chalcopyrite AgInS2 | HSE | computed Eg (direct) 1.48 eV [experiment: band gap = 1.9 eV (chalcopyrite, direct, at unspecified low temperature, electroreflectance)]
wurtzite SiC | HSE | computed Eg (direct) 5.06 eV [experiment: SiC (cubic, F-43m): smallest direct gap = 6.0 eV (300 K)]
tetragonal Ag1 Al3 As2 Te2 (P-4m2) | HSE | computed Eg (direct) 1.66 eV | computed band gap including spin-orbit coupling 1.49 eV
La(CO3)F (P-62m) | r²SCAN+rVV10 | computed Eg (direct) 5.00 eV
tetragonal Ag1 K1 Se1 (P4/nmm) | HSE | computed Eg (direct) 1.43 eV
Rb2Zn3O4 (C2/c) | r²SCAN | computed Eg (direct) 2.03 eV
rhombohedral O6 Pr3 Tb1 (R-3) | HSE (remark: 4f levels left out) | computed Eg (direct) 5.37 eV
tetragonal perovskite NaTaO3 | HSE | computed Eg (direct) 4.20 eV | computed band gap including spin-orbit coupling 3.66 eV [experiment: NaTaO3 (perovskite, Pnma): band gap = 4.0 eV (powder, solid-state synthesis at 850 °C)]
monoclinic B1 S3 Tl1 (P21/c) | HSE | computed Eg (direct) 2.80 eV | computed band gap including spin-orbit coupling 2.46 eV
Sr2TeF2 (I4/mmm) | HSE | computed Eg (direct) 3.47 eV | computed band gap including spin-orbit coupling 3.07 eV | density 4.94 g/cm^3 | E_hull (compound itself excluded from the hull) 27 meV/atom
tetragonal As4 Ca1 Cd1 Ge2 (I-4) | HSE | computed Eg (direct) 0.42 eV
Hg2Cd2ZnSe5 (C2) | HSEsol | computed Eg (direct) 0.84 eV | computed band gap including spin-orbit coupling 0.72 eV | density 6.72 g/cm^3 | E_hull (compound itself excluded from the hull) 6 meV/atom
monoclinic Cd2 Mg1 Te3 (Cc) | HSE | computed Eg (direct) 2.07 eV | density 5.02 g/cm^3 | E_hull (compound itself excluded from the hull) 3 meV/atom
gamma-In2Se3 | HSE | computed Eg (direct) 1.95 eV | computed band gap including spin-orbit coupling 1.86 eV [experiment: band gap = 1.81 eV (γ), band gap = 2.0 eV (γ, approximate)]
trigonal Ge1 Pb2 Se2 Te1 (P3m1) | HSE | computed Eg (direct) 0.88 eV | computed band gap including spin-orbit coupling 0.48 eV
rhombohedral Ag1 F3 Mg1 (R-3c) | HSE | computed Eg (direct) 4.72 eV
ZnWN2 (P63/mmc) | HSE | computed Eg (direct) 2.39 eV
rhombohedral Bi1 Sb1 Te3 (R3m) | HSE | computed Eg (direct) 0.64 eV
orthorhombic ZnGeN2 | HSE | computed Eg (direct) 3.28 eV | computed band gap including spin-orbit coupling 3.28 eV | density 6.06 g/cm^3 | E_hull (compound itself excluded from the hull) -201 meV/atom [experiment: band gap = 3.3 eV (approximate value), band gap = 3.4 eV (vapor-liquid-solid grown, photoluminescence)]
orthorhombic Al4 In1 Sb5 (Imm2) | HSE | computed Eg (direct) 1.68 eV
orthorhombic Sr2Ge (Pnma) | HSE | computed Eg (direct) 0.78 eV
orthorhombic Mg1 Rb2 Te2 (Ibam) | HSE | computed Eg (direct) 3.32 eV
orthorhombic B2 Mg1 O4 (Pbcn) | HSE | computed Eg (direct) 7.34 eV
monoclinic Cu2 Hg1 In2 S5 (Cm) | HSE | computed Eg (direct) 0.80 eV | computed band gap including spin-orbit coupling 0.79 eV | density 5.32 g/cm^3 | E_hull (compound itself excluded from the hull) 10 meV/atom
tetragonal Cu2 Mg1 Sn1 Te4 (I-42m) | HSE | computed Eg (direct) 0.99 eV | computed band gap including spin-orbit coupling 0.76 eV | density 5.36 g/cm^3 | E_hull (compound itself excluded from the hull) 1 meV/atom
double perovskite Cs2NaScCl6 (Fm-3m) | HSE | computed Eg (direct) 5.54 eV
orthorhombic Ga1 N2 Y1 (Pna21) | HSE | computed Eg (direct) 3.59 eV | computed band gap including spin-orbit coupling 3.59 eV
NbO(AsO4) (P4/n) | HSE | computed Eg (direct) 5.07 eV
triclinic Ba5 Mo2 N7 (P-1) | r²SCAN | computed Eg (direct) 1.08 eV
tetragonal O4 Ru1 Sr1 (I41/a) | HSE | computed Eg (direct) 2.23 eV
rhombohedral Bi1 Na7 O6 (R3) | r²SCANh | computed Eg (direct) 2.79 eV | density 4.10 g/cm^3 | E_hull (compound itself excluded from the hull) 44 meV/atom
cubic Ba3 O6 W1 (Fm-3m) | HSE | computed Eg (direct) 4.16 eV | density 6.67 g/cm^3 | E_hull (compound itself excluded from the hull) 102 meV/atom